First-principles data

HSE06 on r2SCAN+rVV10 geometries predicts that a substrate-free ZrO2 film with a thickness of 8 cation layers, cut parallel to the (101) plane of the polar Pca21 crystal (clean slab at -1.5% equibiaxial strain, polar axis along [001]) (remark: not checked against measurements) has a bulk energy difference ΔE (equally strained parent crystal minus unstrained monoclinic P21/c) of 78.8 meV per cation.